* ordered Hf0.75Zr0.25Se2 [P2/m, No. 10], neutral selenium vacancy (VSe) (site 4 of 4), cell size N_atoms = 24: PBE+D3(BJ) mean outward shift of the defect site's first shell of neighbours 0.058 Å, largest shift of a host atom 0.061 Å
* ScGa2AlO6 [R3, No. 146], neutral gallium vacancy (VGa) (site 2 of 2), cell size N_atoms = 40: PBEsol mean outward shift of the defect site's first shell of neighbours 0.188 Å, largest shift of a host atom 0.230 Å
* Zr2As3Se [P4mm, No. 99], neutral arsenic vacancy (VAs) (8-fold site), cell size N_atoms = 24: PBE mean outward shift of the defect site's first shell of neighbours -0.049 Å, largest shift of a host atom 0.124 Å
* CdZnS2 [P3m1], neutral Cd vacancy (site 3 of 4), 48-atom cell: PBE mean outward shift of the defect site's first shell of neighbours -0.161 Å, largest shift of a host atom 0.223 Å
* GeSi2N4 [Cc, No. 9], neutral silicon vacancy (VSi) (site 1 of 2), cell size N_atoms = 28: PBE mean outward shift of the defect site's first shell of neighbours 0.185 Å, largest shift of a host atom 0.277 Å
* WMo3Se5Te3 [P3m1, No. 156], neutral selenium vacancy (VSe) (site 2 of 5), cell size N_atoms = 36: rev-vdW-DF2 mean outward shift of the defect site's first shell of neighbours -0.137 Å, largest shift of a host atom 0.155 Å
* ordered Sc0.6Al0.4N [R-3m, No. 166], neutral aluminum vacancy (VAl), cell size N_atoms = 40: PBEsol mean outward shift of the defect site's first shell of neighbours 0.115 Å, largest shift of a host atom 0.118 Å
* orthorhombic lithium gallium disulfide, neutral sulfur vacancy (VS) (site 1 of 2), cell size N_atoms = 32: r2SCAN mean outward shift of the defect site's first shell of neighbours -0.109 Å, largest shift of a host atom 0.543 Å
* W2Mo2S7Se [P3m1, No. 156], neutral molybdenum vacancy (VMo) (site 1 of 2), cell size N_atoms = 36: r2SCAN+D3(BJ) mean outward shift of the defect site's first shell of neighbours 0.066 Å, largest shift of a host atom 0.092 Å
* MgCdZnS3 [P3m1, No. 156], neutral zinc vacancy (VZn), cell size N_atoms = 24: PBEsol mean outward shift of the defect site's first shell of neighbours 0.071 Å, largest shift of a host atom 0.141 Å
* Zr4C3N [Pm-3m, No. 221], neutral zirconium vacancy (VZr) (next to 6 C), cell size N_atoms = 32: PBE mean outward shift of the defect site's first shell of neighbours 0.080 Å, largest shift of a host atom 0.080 Å
* zirconium sulfocarbide MAX phase [P6_3/mmc, No. 194], neutral carbon vacancy (VC), cell size N_atoms = 32: r2SCAN mean outward shift of the defect site's first shell of neighbours 0.078 Å, largest shift of a host atom 0.079 Å
* W2MoReS8 [Pmm2], neutral W vacancy (site 2 of 2), 24-atom cell: PBE+D3(BJ) mean outward shift of the defect site's first shell of neighbours -0.025 Å
* Pt2Al3 [P-3m1, No. 164], neutral aluminum-on-platinum antisite defect (AlPt), cell size N_atoms = 30: PBEsol mean outward shift of the defect site's first shell of neighbours 0.059 Å, largest shift of a host atom 0.197 Å
* ordered Sn0.25Si0.25Ge0.5 [P3m1, No. 156], neutral germanium vacancy (VGe) (next to 3 Ge and 1 Sn), cell size N_atoms = 36: PBEsol mean outward shift of the defect site's first shell of neighbours -0.294 Å, largest shift of a host atom 0.730 Å
* ordered Ta0.75Nb0.25C [Cmmm, No. 65], neutral niobium vacancy (VNb), cell size N_atoms = 32: PBE mean outward shift of the defect site's first shell of neighbours 0.021 Å, largest shift of a host atom 0.078 Å
* HfReS2Se2 [P-6m2, No. 187], neutral sulfur-on-selenium antisite defect (SSe), cell size N_atoms = 24: PBE+D3(BJ) mean outward shift of the defect site's first shell of neighbours -0.034 Å, largest shift of a host atom 0.045 Å
* Sn5Ge7 [C2], neutral Ge vacancy (site 1 of 4), 24-atom cell: r2SCAN mean outward shift of the defect site's first shell of neighbours -0.088 Å, largest shift of a host atom 0.922 Å
* ordered In0.5Ga0.5N [P3m1, No. 156], neutral nitrogen vacancy (VN) (next to 3 Ga and 1 In), cell size N_atoms = 36: PBEsol mean outward shift of the defect site's first shell of neighbours 0.031 Å, largest shift of a host atom 0.347 Å
* AgAl [P-6m2, No. 187], neutral silver-on-aluminum antisite defect (AgAl), cell size N_atoms = 36: PBE mean outward shift of the defect site's first shell of neighbours 0.013 Å, largest shift of a host atom 0.081 Å
* WMoSTe3 [P3m1, No. 156], neutral molybdenum vacancy (VMo), cell size N_atoms = 24: r2SCAN+rVV10 mean outward shift of the defect site's first shell of neighbours -0.006 Å, largest shift of a host atom 0.174 Å
* rhombohedral aluminium trifluoride, neutral aluminum vacancy (VAl), cell size N_atoms = 32: PBEsol mean outward shift of the defect site's first shell of neighbours -0.068 Å, largest shift of a host atom 0.262 Å
* W2Mo2Se7Te [P3m1], neutral Mo vacancy (next to 6 Se), 36-atom cell: PBE+D3(BJ) mean outward shift of the defect site's first shell of neighbours -0.021 Å, largest shift of a host atom 0.058 Å
* Sc2GaAlO6 [R3, No. 146], neutral scandium vacancy (VSc) (site 2 of 2), cell size N_atoms = 40: PBEsol mean outward shift of the defect site's first shell of neighbours 0.176 Å, largest shift of a host atom 0.211 Å